Calculated properties

compound; symmetry; functional; result
Sc2HfO; Cmmm; DFT-r2SCAN; "DOS near E_F (about ±0.2 eV) 0.728 states/eV per atom; average v_F 3.371 10⁵ m/s; direction-averaged Drude plasma frequency 3.822 eV; ρ × λ (directional average) 13.36 10⁻¹⁶ Ω m²"
HfZr2Pd; P4/mmm; DFT (LDA); "DOS near E_F (about ±0.2 eV) 0.816 states/eV per atom; average v_F 3.658 10⁵ m/s"
cubic LiRh2Mg; Fm-3m; PBEsol+SOC; "DOS near E_F (about ±0.2 eV) 1.082 states/eV per atom; average v_F 3.648 10⁵ m/s"
monoclinic Sc4PAsBi2; P2/m; r2SCAN-L; DOS near E_F (about ±0.2 eV) 0.237 states/eV per atom